* Y4CON2 (I4/mmm): DFT (r2SCAN) yttrium 4d occupation number per atom 1.6, centre of gravity of the occupied Y 4d states with respect to the Fermi energy -2.61 eV, carbon 2p occupation number per atom 3.4, centre of gravity of the occupied C 2p states with respect to the Fermi energy -1.26 eV, oxygen 2p occupation number per atom 4.9, centre of gravity of the occupied O 2p states with respect to the Fermi energy -4.78 eV
* ZnCeSr₂S₅ (#36): DFT (r2SCAN) E_f -2.0 eV per atom
* C₁₄H₁₈O₃ (#4): r2SCAN+rVV10 shifted to the HSE06 gap E_onset (direct absorption, α = 1/μm) 4.53 eV, calculated onset–gap separation (E_onset − E_gap) 0.15 eV, E_onset (direct absorption, α = 10/μm) 5.27 eV, direct-transition absorption coefficient α(589 nm) 0.00 per μm, limiting efficiency of a 0.5-micrometre-thick solar cell based on the direct absorption spectrum 0.0 %
* Bi₅MnCe₃ (#193): r2SCAN+rVV10 reflectance at 450 nm 48 %, reflectance at 550 nm 52 %, reflectance at 633 nm 53 %, reflectance at 650 nm 53 %
* Ru₂TaCa (#123): DFT (r2SCAN) modulus of elasticity in shear 73.0 GPa, Young's modulus E 186 GPa, Poisson ratio 0.28, crystallographic density Dx 10 g/cm3, B 134 GPa, universal anisotropy index (5G_V/GR + KV/KR − 6) 0.33
* Sn₃InTi₁₂ (#47): DFT (r2SCAN) magnetisation μ0M 0.56 T, spin polarisation P(EF) 19 %
* InCsO (#64): r2SCAN+rVV10 cesium 5p occupation number per atom 5.9, centre of gravity of the occupied Cs 5p states with respect to the Fermi energy -10.01 eV, indium 5s occupation number per atom 1.1, centre of gravity of the occupied In 5s states with respect to the Fermi energy -5.31 eV, indium 5p occupation number per atom 1.4, centre of gravity of the occupied In 5p states with respect to the Fermi energy -3.33 eV
* westerveldite (iron arsenide): DFT (r2SCAN) dip position in the reflection spectrum 400 nm, R at the reflectance dip 48 %